Relaxed structures from a DFT study of Zr(N(CH3)2)Cp adsorbed on Al-terminated D023-ZrAl3(110)

They can include metastable forms and reference structures, such as a clean host or a free molecule. Learned potentials proposed many of the starting structures, and made any amorphous part.

A slab (Al66C7H11NZr19), relaxed in rev-vdW-DF2 with the first 48 atoms held:
104
Lattice="12.1265 0 0 -0.2084 12.1247 0 0 0 27.5" pbc="T T F"
Al 6.063 0 6
Al 0.993 1.01 6
Al 8.05 2.021 6
Al 2.979 3.031 6
Al 10.036 4.042 6
Al 4.966 5.052 6
Al -0.104 6.062 6
Al 6.952 7.073 6
Al 1.882 8.083 6
Al 8.938 9.094 6
Al 3.869 10.104 6
Al 10.925 11.114 6
Al 3.529 0.505 7.417
Zr 10.662 1.439 7.417
Zr 5.437 2.602 7.417
Al 0.444 3.537 7.417
Al 7.502 4.546 7.417
Zr 2.508 5.481 7.417
Zr 9.41 6.644 7.417
Al 4.416 7.579 7.417
Al 11.474 8.588 7.417
Zr 6.481 9.523 7.417
Zr 1.256 10.685 7.417
Al 8.389 11.62 7.417
Al 6.063 0 8.834
Al 0.993 1.01 8.834
Al 8.05 2.021 8.834
Al 2.979 3.031 8.834
Al 10.036 4.042 8.834
Al 4.966 5.052 8.834
Al -0.104 6.062 8.834
Al 6.952 7.073 8.834
Al 1.882 8.083 8.834
Al 8.938 9.094 8.834
Al 3.869 10.104 8.834
Al 10.925 11.114 8.834
Zr 3.451 0.581 10.25
Al 10.584 1.516 10.25
Al 5.515 2.525 10.25
Zr 0.522 3.46 10.25
Zr 7.423 4.623 10.25
Al 2.43 5.558 10.25
Al 9.488 6.567 10.25
Zr 4.495 7.502 10.25
Zr 11.396 8.665 10.25
Al 6.403 9.599 10.25
Al 1.334 10.608 10.25
Zr 8.467 11.543 10.25
Al 8.053 2.017 11.588
Al 10.034 4.043 11.574
Al -0.102 6.06 11.574
Al 3.87 10.105 11.577
Al 5.856 12.12 11.589
Al 1.009 1.018 11.706
Al 2.97 3.017 11.723
Al 4.979 5.067 11.723
Al 6.942 7.056 11.719
Al 1.889 8.087 11.668
Al 8.941 9.098 11.726
Al 10.922 11.117 11.69
Zr 5.46 2.59 13.047
Zr 2.508 5.484 13.039
Zr 10.674 1.421 13.068
Zr 9.43 6.624 13.054
Al 11.42 8.654 13.132
Zr 6.482 9.516 13.065
Zr 1.264 10.678 13.05
Al 3.482 0.562 13.402
Al 0.516 3.482 13.402
Al 7.441 4.61 13.425
Al 4.44 7.535 13.406
Al 8.495 11.507 13.453
Al 8.059 2.005 14.237
Al 10.043 4.014 14.207
Al -0.093 6.074 14.205
Al 3.879 10.108 14.225
Al 5.876 12.123 14.24
Al 1.834 8.086 14.402
Al 1.036 1.057 14.493
Al 2.987 3.025 14.526
Al 4.972 5.07 14.537
Al 6.907 7.067 14.54
Al 8.924 9.016 14.642
Al 10.97 11.165 14.674
Zr 11.428 8.556 15.983
N 11.205 10.76 16.587
H 1.202 10.593 16.709
H 0.029 5.45 16.794
H 9.522 6.072 16.773
H 0.791 0.101 17.026
H 9.136 11.032 16.951
C 11.699 6.343 17.221
C 0.368 11.144 17.18
C 10.31 6.643 17.258
C 10.103 11.276 17.415
H 10.383 0.25 17.515
C 0.263 7.348 17.957
C 10.133 7.827 18.015
H 1.335 7.382 18.137
H 9.182 8.309 18.228
H 0.377 10.953 18.267
H 10.124 10.837 18.429
C 11.416 8.255 18.457
H 11.617 9.121 19.082

A slab (Al66C7H11NZr19), relaxed in rev-vdW-DF2 with the first 48 atoms held:
104
Lattice="12.1265 0 0 -0.2084 12.1247 0 0 0 27.5" pbc="T T F"
Al 6.063 0 6
Al 0.993 1.01 6
Al 8.05 2.021 6
Al 2.979 3.031 6
Al 10.036 4.042 6
Al 4.966 5.052 6
Al -0.104 6.062 6
Al 6.952 7.073 6
Al 1.882 8.083 6
Al 8.938 9.094 6
Al 3.869 10.104 6
Al 10.925 11.114 6
Al 3.529 0.505 7.417
Zr 10.662 1.439 7.417
Zr 5.437 2.602 7.417
Al 0.444 3.537 7.417
Al 7.502 4.546 7.417
Zr 2.508 5.481 7.417
Zr 9.41 6.644 7.417
Al 4.416 7.579 7.417
Al 11.474 8.588 7.417
Zr 6.481 9.523 7.417
Zr 1.256 10.685 7.417
Al 8.389 11.62 7.417
Al 6.063 0 8.834
Al 0.993 1.01 8.834
Al 8.05 2.021 8.834
Al 2.979 3.031 8.834
Al 10.036 4.042 8.834
Al 4.966 5.052 8.834
Al -0.104 6.062 8.834
Al 6.952 7.073 8.834
Al 1.882 8.083 8.834
Al 8.938 9.094 8.834
Al 3.869 10.104 8.834
Al 10.925 11.114 8.834
Zr 3.451 0.581 10.25
Al 10.584 1.516 10.25
Al 5.515 2.525 10.25
Zr 0.522 3.46 10.25
Zr 7.423 4.623 10.25
Al 2.43 5.558 10.25
Al 9.488 6.567 10.25
Zr 4.495 7.502 10.25
Zr 11.396 8.665 10.25
Al 6.403 9.599 10.25
Al 1.334 10.608 10.25
Zr 8.467 11.543 10.25
Al 6.067 0.004 11.56
Al 10.044 4.039 11.577
Al -0.099 6.064 11.585
Al 1.879 8.079 11.584
Al 3.861 10.103 11.571
Al 0.992 1.016 11.71
Al 8.049 2.023 11.672
Al 2.946 3.011 11.744
Al 4.975 5.073 11.704
Al 6.956 7.078 11.685
Al 8.957 9.119 11.723
Al 10.908 11.104 11.728
Zr 5.435 2.587 13.009
Zr 9.433 6.635 13.042
Zr 6.465 9.55 13.041
Zr 10.653 1.453 13.059
Zr 2.512 5.483 13.059
Zr 1.261 10.672 13.051
Al 3.45 0.561 13.345
Al 0.524 3.47 13.418
Al 7.432 4.601 13.375
Al 4.491 7.501 13.429
Al 11.41 8.653 13.414
Al 8.44 11.585 13.409
Al 6.048 0.009 14.199
Al 10.051 4.05 14.23
Al -0.087 6.06 14.236
Al 1.89 8.073 14.238
Al 3.861 10.09 14.21
Al 8.104 2.02 14.446
Al 6.985 7.12 14.448
Al 1.004 1.019 14.533
Al 8.95 9.119 14.548
Al 2.988 3.015 14.611
Al 4.958 5.038 14.643
Al 10.905 11.108 14.555
Zr 5.65 2.494 16.057
H 3.679 0.015 16.644
N 5.292 4.648 16.568
H 7.226 5.607 16.634
H 7.305 3.864 16.691
H 6.084 11.425 16.691
C 6.669 4.742 17.047
H 3.305 5.092 17.101
C 5.859 0.187 17.157
C 4.477 0.532 17.176
C 4.321 5.249 17.493
H 4.488 6.337 17.595
C 6.565 1.121 17.963
C 4.319 1.671 18.005
H 6.723 4.758 18.146
H 7.632 1.103 18.172
H 3.378 2.169 18.226
C 5.607 2.035 18.492
H 4.391 4.79 18.495
H 5.82 2.851 19.178

A slab (Al66C7H11NZr19), relaxed in rev-vdW-DF2 with the first 48 atoms held:
104
Lattice="12.1265 0 0 -0.2084 12.1247 0 0 0 27.5" pbc="T T F"
Al 6.063 0 6
Al 0.993 1.01 6
Al 8.05 2.021 6
Al 2.979 3.031 6
Al 10.036 4.042 6
Al 4.966 5.052 6
Al -0.104 6.062 6
Al 6.952 7.073 6
Al 1.882 8.083 6
Al 8.938 9.094 6
Al 3.869 10.104 6
Al 10.925 11.114 6
Al 3.529 0.505 7.417
Zr 10.662 1.439 7.417
Zr 5.437 2.602 7.417
Al 0.444 3.537 7.417
Al 7.502 4.546 7.417
Zr 2.508 5.481 7.417
Zr 9.41 6.644 7.417
Al 4.416 7.579 7.417
Al 11.474 8.588 7.417
Zr 6.481 9.523 7.417
Zr 1.256 10.685 7.417
Al 8.389 11.62 7.417
Al 6.063 0 8.834
Al 0.993 1.01 8.834
Al 8.05 2.021 8.834
Al 2.979 3.031 8.834
Al 10.036 4.042 8.834
Al 4.966 5.052 8.834
Al -0.104 6.062 8.834
Al 6.952 7.073 8.834
Al 1.882 8.083 8.834
Al 8.938 9.094 8.834
Al 3.869 10.104 8.834
Al 10.925 11.114 8.834
Zr 3.451 0.581 10.25
Al 10.584 1.516 10.25
Al 5.515 2.525 10.25
Zr 0.522 3.46 10.25
Zr 7.423 4.623 10.25
Al 2.43 5.558 10.25
Al 9.488 6.567 10.25
Zr 4.495 7.502 10.25
Zr 11.396 8.665 10.25
Al 6.403 9.599 10.25
Al 1.334 10.608 10.25
Zr 8.467 11.543 10.25
Al 10.042 4.039 11.55
Al 8.049 2.024 11.622
Al -0.099 6.068 11.585
Al 1.878 8.089 11.588
Al 3.861 10.101 11.575
Al 5.834 12.118 11.64
Al 0.999 1.021 11.714
Al 2.974 3.016 11.722
Al 4.985 5.063 11.723
Al 6.936 7.067 11.715
Al 8.939 9.102 11.691
Al 10.901 11.099 11.744
Zr 5.452 2.591 13.047
Zr 2.505 5.497 13.047
Zr 10.659 1.455 13.057
Zr 9.414 6.665 13.052
Zr 6.471 9.536 13.053
Zr 1.237 10.691 13.068
Al 8.368 11.663 13.114
Al 3.492 0.546 13.395
Al 0.531 3.469 13.427
Al 7.45 4.598 13.418
Al 4.483 7.518 13.418
Al 11.401 8.681 13.409
Al 10.079 4.083 14.164
Al -0.094 6.078 14.231
Al 1.874 8.088 14.241
Al 3.842 10.095 14.219
Al 8.074 2.071 14.416
Al 5.844 12.094 14.356
Al 1.031 1.01 14.543
Al 2.996 3.017 14.536
Al 4.98 5.059 14.536
Al 6.953 7.049 14.532
Al 8.932 9.127 14.508
Al 10.868 11.158 14.687
Zr 8.254 11.626 15.987
N 8.266 1.789 16.362
H 10.393 1.833 16.515
H 6.172 2.014 16.651
H 9.596 3.385 16.884
H 6.28 9.238 16.881
C 9.507 2.281 16.988
C 7.118 2.337 17.108
H 7.142 3.444 17.096
H 8.898 8.634 17.173
C 7.029 9.86 17.364
C 8.416 9.566 17.467
C 6.796 11.117 17.973
H 9.522 2.052 18.068
C 9.049 10.647 18.146
H 5.833 11.615 18.055
H 7.132 2.012 18.164
H 10.103 10.708 18.407
C 8.043 11.597 18.467
H 8.406 0.4 19.012

A slab (Al66C7H11NZr19), relaxed in rev-vdW-DF2 with the first 48 atoms held:
104
Lattice="12.1265 0 0 -0.2084 12.1247 0 0 0 27.5" pbc="T T F"
Al 6.063 0 6
Al 0.993 1.01 6
Al 8.05 2.021 6
Al 2.979 3.031 6
Al 10.036 4.042 6
Al 4.966 5.052 6
Al -0.104 6.062 6
Al 6.952 7.073 6
Al 1.882 8.083 6
Al 8.938 9.094 6
Al 3.869 10.104 6
Al 10.925 11.114 6
Al 3.529 0.505 7.417
Zr 10.662 1.439 7.417
Zr 5.437 2.602 7.417
Al 0.444 3.537 7.417
Al 7.502 4.546 7.417
Zr 2.508 5.481 7.417
Zr 9.41 6.644 7.417
Al 4.416 7.579 7.417
Al 11.474 8.588 7.417
Zr 6.481 9.523 7.417
Zr 1.256 10.685 7.417
Al 8.389 11.62 7.417
Al 6.063 0 8.834
Al 0.993 1.01 8.834
Al 8.05 2.021 8.834
Al 2.979 3.031 8.834
Al 10.036 4.042 8.834
Al 4.966 5.052 8.834
Al -0.104 6.062 8.834
Al 6.952 7.073 8.834
Al 1.882 8.083 8.834
Al 8.938 9.094 8.834
Al 3.869 10.104 8.834
Al 10.925 11.114 8.834
Zr 3.451 0.581 10.25
Al 10.584 1.516 10.25
Al 5.515 2.525 10.25
Zr 0.522 3.46 10.25
Zr 7.423 4.623 10.25
Al 2.43 5.558 10.25
Al 9.488 6.567 10.25
Zr 4.495 7.502 10.25
Zr 11.396 8.665 10.25
Al 6.403 9.599 10.25
Al 1.334 10.608 10.25
Zr 8.467 11.543 10.25
Al 6.059 -0.001 11.609
Al 8.056 2.02 11.556
Al 10.04 4.044 11.581
Al -0.105 6.06 11.583
Al 1.876 8.08 11.579
Al 3.863 10.101 11.63
Al 1.012 1.022 11.728
Al 2.968 3.008 11.72
Al 4.973 5.057 11.7
Al 6.952 7.062 11.692
Al 10.926 11.107 11.709
Al 8.97 9.127 11.768
Zr 10.662 1.444 13.049
Zr 5.461 2.592 13.042
Zr 2.495 5.482 13.046
Zr 9.422 6.638 13.045
Zr 6.45 9.536 13.018
Zr 1.266 10.668 13.06
Al 4.452 7.516 13.333
Al 3.51 0.526 13.391
Al 0.52 3.463 13.419
Al 7.441 4.626 13.406
Al 11.386 8.662 13.432
Al 8.428 11.564 13.377
Al 8.073 2.076 14.178
Al 10.048 4.053 14.23
Al -0.105 6.065 14.235
Al 1.865 8.072 14.231
Al 3.845 10.072 14.345
Al 6.078 0.075 14.396
Al 2.987 2.998 14.545
Al 4.967 5.044 14.49
Al 6.954 7.104 14.47
Al 10.909 11.118 14.538
Al 1.028 1.01 14.556
Al 8.937 9.083 14.701
Zr 6.352 9.768 16.061
N 5.968 11.93 16.38
H 8.035 0.882 16.573
H 4.135 0.242 16.669
H 4.324 7.328 16.654
H 7.988 11.267 16.724
H 6.913 6.649 17.03
C 7.289 12.123 16.977
C 5.108 0.481 17.124
H 5.236 1.579 17.101
C 5.058 7.899 17.221
C 6.434 7.566 17.373
C 4.817 9.103 17.929
H 3.859 9.613 18.007
H 7.446 0.075 18.074
H 5.095 0.149 18.178
C 7.055 8.571 18.164
H 8.094 8.58 18.483
C 6.049 9.519 18.509
H 6.192 10.396 19.137

A slab (Al66C7H11NZr19), relaxed in rev-vdW-DF2 with the first 48 atoms held:
104
Lattice="12.1265 0 0 -0.2084 12.1247 0 0 0 27.5" pbc="T T F"
Al 6.063 0 6
Al 0.993 1.01 6
Al 8.05 2.021 6
Al 2.979 3.031 6
Al 10.036 4.042 6
Al 4.966 5.052 6
Al -0.104 6.062 6
Al 6.952 7.073 6
Al 1.882 8.083 6
Al 8.938 9.094 6
Al 3.869 10.104 6
Al 10.925 11.114 6
Al 3.529 0.505 7.417
Zr 10.662 1.439 7.417
Zr 5.437 2.602 7.417
Al 0.444 3.537 7.417
Al 7.502 4.546 7.417
Zr 2.508 5.481 7.417
Zr 9.41 6.644 7.417
Al 4.416 7.579 7.417
Al 11.474 8.588 7.417
Zr 6.481 9.523 7.417
Zr 1.256 10.685 7.417
Al 8.389 11.62 7.417
Al 6.063 0 8.834
Al 0.993 1.01 8.834
Al 8.05 2.021 8.834
Al 2.979 3.031 8.834
Al 10.036 4.042 8.834
Al 4.966 5.052 8.834
Al -0.104 6.062 8.834
Al 6.952 7.073 8.834
Al 1.882 8.083 8.834
Al 8.938 9.094 8.834
Al 3.869 10.104 8.834
Al 10.925 11.114 8.834
Zr 3.451 0.581 10.25
Al 10.584 1.516 10.25
Al 5.515 2.525 10.25
Zr 0.522 3.46 10.25
Zr 7.423 4.623 10.25
Al 2.43 5.558 10.25
Al 9.488 6.567 10.25
Zr 4.495 7.502 10.25
Zr 11.396 8.665 10.25
Al 6.403 9.599 10.25
Al 1.334 10.608 10.25
Zr 8.467 11.543 10.25
Al 8.054 2.02 11.589
Al 10.035 4.041 11.577
Al 1.885 8.082 11.573
Al 3.868 10.106 11.573
Al 5.859 12.122 11.588
Al 1.01 1.021 11.719
Al 2.965 3.018 11.723
Al 4.98 5.062 11.723
Al 12.019 6.056 11.669
Al 6.945 7.057 11.706
Al 8.937 9.097 11.69
Al 10.921 11.113 11.725
Zr 5.45 2.58 13.047
Zr 2.506 5.483 13.039
Zr 10.669 1.44 13.064
Zr 9.418 6.637 13.051
Al 11.408 8.642 13.132
Zr 6.5 9.512 13.068
Zr 1.277 10.666 13.053
Al 3.464 0.565 13.425
Al 0.488 3.516 13.405
Al 7.444 4.593 13.402
Al 4.473 7.508 13.402
Al 8.504 11.518 13.453
Al 8.053 2.001 14.241
Al 10.033 4.033 14.225
Al 1.872 8.073 14.205
Al 3.897 10.099 14.206
Al 5.871 12.116 14.237
Al 12.019 6.114 14.404
Al 0.998 1.058 14.539
Al 2.962 3.026 14.537
Al 4.973 5.046 14.526
Al 6.907 7.03 14.494
Al 11.003 11.134 14.639
Al 8.89 9.049 14.676
Zr 11.511 8.645 15.982
N 9.302 8.823 16.588
H 9.471 6.7 16.704
H 2.513 8.006 16.786
H 1.818 10.621 16.765
H 9.014 10.891 16.954
H 7.843 7.321 17.054
C 8.928 7.532 17.186
C 1.608 8.437 17.214
C 1.27 9.817 17.251
C 8.775 9.921 17.415
H 7.676 9.842 17.512
C 0.624 7.719 17.953
C 0.084 9.962 18.011
H 0.621 6.647 18.133
H 11.702 10.899 18.226
H 9.14 7.522 18.269
H 9.211 9.902 18.43
C 11.818 8.667 18.454
H 10.96 8.442 19.081
